Ca5V3O13 [P6_3/m] (element: V) was studied in PBEsol+U+V, where its average Hubbard interaction ⟨U⟩ by the linear-response (LR) method equals 6.25 eV, its metal–ligand Hubbard ⟨V⟩ (LR) equals 1.83 eV and its d-orbital contribution to the valence band maximum from PBEsol+U+V equals 0.00 %.

Within PBEsol+U+V, Al2WO6 [Pbcn] (element: W) is found to have an average Hubbard interaction ⟨U⟩ by the linear-response (LR) method of 3.91 eV, a metal–ligand Hubbard ⟨V⟩ (LR) of 0.91 eV and a d-orbital contribution to the valence band maximum from PBEsol+U+V of 1 %.

Within PBEsol+U+V, GaVO4 [I-4] (element: V) is found to have an average Hubbard interaction ⟨U⟩ by the linear-response (LR) method of 6.95 eV, a metal–ligand Hubbard ⟨V⟩ (LR) of 1.72 eV and a d-orbital contribution to the valence band maximum from PBEsol+U+V of 0.00 %.